First-principles data

Cu3Te2 in P-3m1, #164, on the lattice of Ag3Te2 by PBEsol -> DOS within ~0.2 eV of E_F 0.475 states/eV per atom, orientationally averaged unscreened plasma frequency 3.756 eV, ab-plane unscreened plasma frequency 3.995 eV, intraband plasma energy for polarisation parallel to the c axis 3.226 eV, direction-averaged resistivity scaling figure of merit (ρ_0λ) 19.46 10⁻¹⁶ Ω m², basal-plane ρλ 18.11 10⁻¹⁶ Ω m²
HfTiNS in P-3m1 by r²SCAN -> average volume per atom 13.3 Å^3/atom
W2TiSi2C5 in R3m, +1% uniaxial strain along [0001] by HSE12s+SOC -> theoretical band gap 0.00 eV
TiMo in Fd-3m by HSE03 -> average volume per atom 15.8 Å^3/atom
B2 MnPd, +2% biaxial strain in the (110) plane by HISS (remark: not the ground state) -> DOS within ~0.2 eV of E_F 0.309 states/eV per atom, electron spin polarization in an energy window around E_F -11.65 %, highest spin magnetic moment among all atomic sites 4.573 μ_B, direction-averaged in-plane stress σ_ip (positive for tension) 2.532 GPa; vs observed: unstrained MnPd (P4/mmm): ordered moment = 4.4 μB (for Mn, neutron diffraction)
NSc3Zn in P63/m, #176 by MACE-MPA-0 (machine-learned potential) -> formation energy -0.90 eV per atom
CrB-type HfNi by PET-OMat-S (machine-learned potential) -> average volume per atom 16.2 Å^3/atom
Mg2LaZn2 in I4/mmm, -3% biaxial strain in the (110) plane by TM -> average volume per atom 21.4 Å^3/atom
HfN6Ti3Zr2 in C2/m, #12 by r²SCAN -> ρ 7.592 g/cm³, avg. NN distance r_NN 2.178 angstrom, a 5.418 angstrom, b lattice parameter 9.385 angstrom, unit-cell edge length c 5.377 angstrom, conventional unit cell angle β 109.6 deg
InPdZr2 in P4/mmm, #123 by PBEsol -> bulk modulus 120 GPa
Ba2BiLaO6 in C2/m, #12, -1.5% uniaxial strain along [010] by HSE12 -> theoretical E_g^dir 4.524 eV, strain energy 1.668 meV/atom, uniaxial stress (+ tensile, − compressive) -2.127 GPa; vs observed: unstrained Ba2BiLaO6 (monoclinic double perovskite, C2/m): optical gap = 1.77 eV (powder, diffuse reflectance)
CMoN5Ta5 in P3m1, #156 by PBEsol -> bulk modulus 353 GPa
chalcopyrite magnesium silicon arsenide in I-42d, #122, -3% biaxial strain in the (110) plane, other dimensions held by r²SCAN -> strain energy 20.86 meV/atom, direction-averaged in-plane stress σ_ip (positive for tension) -4.992 GPa
HfTiPtSe6 in P3m1 by LDA (remark: doubtful: it includes the strain energy of another functional's geometry) -> formation energy -0.93 eV per atom
Cs3BS3 in P63/m by r²SCAN -> hole effective mass (harmonic mean over directions) 2.868 mₑ, highest phonon frequency at q = 0 for the cell used in the calculation 799.4 cm⁻¹
Sn2TiS3Se3 in P3m1, at 2 GPa by r2SCAN+rVV10 -> average volume per atom 22.2 Å^3/atom